First-principles data

Calculations on the reaction Cu(hfac)(vtms)* → Cu(hfac)* + vtms* on Al-terminated θ-CuAl2(001) precovered with 5.5 C2H5 per nm² (1.83 nm² cell, hfac: hexafluoroacetylacetonate, vtms: vinyltrimethylsilane, SiC5H12) with harmonic transition-state theory on RPBE//rev-vdW-DF2 (remark: the surface itself rearranges; no saddle was found on the path; may be too fast, as any rise to the separated fragments isn't counted) yield a log10 of the probability of reaction per impinging gas molecule at 300 °C, provided the layer does not block it of -20.2.
With rev-vdW-DF2//r2SCAN+rVV10, we obtain for the etch step CH2F2(g) → CH2F (on 1 Ge) + F (on 1 Si) (CH2F2 breaking its C-F bond) on Si0.5Ge0.5(100)-p(2×2) buckled-dimer surface, no adsorbates (1.22 nm² supercell) (remark: not checked against measurements; one random arrangement of the alloy) a pre-reaction adsorption energy (negative = favorable) of -0.23 eV and an energy of the product state with respect to the non-interacting reactants of -2.18 eV.
Calculations on CH3CH2I* → CH2CH2I* + H* on Rh(111) with 1.3 hfac ligands per nm² preadsorbed (1.57 nm² cell, hfac: hexafluoroacetylacetonate) with harmonic transition-state theory on RPBE//rev-vdW-DF2 (remark: further bonds break past the saddle) yield a log10(k_1/s⁻¹), forward step, T = 200 °C of 3.2, a log10(k_1/s⁻¹), forward step, T = 300 °C of 4.9 and a log10(k_1/s⁻¹), forward step, T = 400 °C of 6.1.
With r2SCAN ΔSCF, we obtain for a Zn atom (with a share of the trapped electrons; neighbours O at 1.91, 1.98 and 2.33 Å; nearest metal Ga at 2.50 Å; 1.72 Å from the defect) at an O vacancy (charge 0; the missing O was bonded to 1 In, 1 Ga and 2 Zn; nearest metals Ga at 1.5 Å, Zn at 1.7 Å, Zn at 2.1 Å, In at 2.4 Å and Zn at 3.4 Å) in non-crystalline In–Ga–Zn oxide with [In]:[Ga]:[Zn] = 4:2:3 (remark: not checked against measurements; a learned potential made the glass) a core-electron binding energy shift ΔCEBE of Zn 2p from the Zn mean in the defect-free film of 0.40 eV.
With LAK on r2SCAN geometries, we obtain for an O atom (bonded to 3 Ga at 1.82 to 1.97 Å) in amorphous In-Ga-Zn oxide (In:Ga:Zn = 1:4:1) (defect-free, quenched sample 5) (remark: such values missed their lab check; a learned potential made the glass) a ¹⁷O C_Q of 5.26 MHz.
With PBEsol, we obtain for the band of the antisymmetric Ge-H stretch of GeH3 bonded to Si (mixed with the antisymmetric Ge-H stretch of GeH3 bonded to Ge; 2 modes per cell) at the reacting site after the step Ge2H6(g) → GeH3* + GeH3* (at the two atoms of one dimer (bare Si and bare Ge)) on otherwise H-passivated Si(001)-(2×1) surface (2.4 nm² supercell) (remark: not checked against measurements; the product may have lower forms; rough, from few k-points) an I_IR per cell (in-plane, x + y) of 290 km/mol.
Calculations on a vacancy–F defect pair (VSi–FO) in zircon-type ZrSiO4 (charge -3, atom: O with 2 Zr at 1.93 to 1.99 Å, 1.8 Å from the defect) with r2SCAN ΔSCF (remark: such values missed their lab check) yield an O 1s core-level shift (CLS) referenced to the ideal bulk crystal of -2.83 eV, an O 1s BE shift due to initial-state effects, relative to the perfect lattice of -2.18 eV and a core-hole screening component of the oxygen 1s XPS chemical shift vs. the defect-free crystal of -0.65 eV.
With r2SCAN+rVV10, we obtain for the etch step CH2F2(g) → CH2F (on 1 As) + F (on 1 In) (CH2F2 breaking its C-F bond) on uncovered InAs (110) crystal face (1.57 nm² supercell) (remark: not checked against measurements) an activation energy E_a with respect to the adsorbed reactant state of 0.90 eV, a transition-state energy relative to the separated reactants of 0.52 eV, a reverse barrier of 1.25 eV and an overall activation energy (maximum energy increase from any state to any subsequent state) of 0.90 eV.
With r2SCAN, we obtain for Pt in an interstitial position (Pt_i) in 4H-silicon carbide (space group P63mc) (4H polytype, charge +2, atom: Pt with 3 C at 1.84 to 2.15 Å and 4 Si at 2.19 to 2.55 Å, part of the defect) a Pt Bader charge q (ground state) of -0.74 e.
With HSE06 on r2SCAN geometries, we obtain for an O atom (bonded to 4 Zn; 2.96 Å from the defect) at an O vacancy holding one H (charge +1; as H on metal; the missing O was bonded to 1 Ga and 2 Zn; nearest metals Zn at 1.7 Å, Zn at 1.9 Å, Ga at 2.4 Å, Zn at 2.8 Å and Zn at 2.8 Å) in a-Ga-Zn-O (cation ratio Ga:Zn = 1:5) (remark: such values missed their lab check; a learned potential made the glass) a ¹⁷O C_Q of 2.59 MHz.
Calculations on the aqueous-phase reaction of OH⁻ and N(CH3)4⁺ with the silicon cluster model Si(SiH3)2F-SiH3 that breaks the Si–Si bond (3 additional explicit water molecules, 1 M preassociated etchant, associative pathway) with ωB97M-V/SMD//B3LYP-D4 (remark: this method missed its lab check) yield a ΔE_el(separated reactants → reactant complex) of -45.2 kJ mol⁻¹, an electronic energy of INT (adduct) relative to infinitely separated reactants of -89.6 kJ mol⁻¹, a ΔE(TS2) relative to separated reactants, Si-Si bond cleavage with H transfer of -51.0 kJ mol⁻¹ and an electronic energy ΔE of the product complex referenced to the free reactants of -169.0 kJ mol⁻¹.
With PBE0-D3(BJ)/SMD//B3LYP-D4, we obtain for the aqueous cleavage of the Si-O bond of the silicon oxynitride cluster model Si(NH2)3-OSiH3 by HF2⁻ with NH4⁺ (3 additional explicit water molecules, 1 M preassociated etchant, associative pathway) (remark: this method missed its lab check) a Gibbs free energy change for forming the third intermediate (adduct) from the isolated reactants at 25 °C of -39.8 kJ mol⁻¹, a TS4 free energy referenced to the infinitely separated reactants (Si–O bond rupture and H transfer, 25 °C) of 15.2 kJ mol⁻¹ and a Gibbs free energy change from the separated reactants to the product complex at 25 °C of -30.4 kJ mol⁻¹.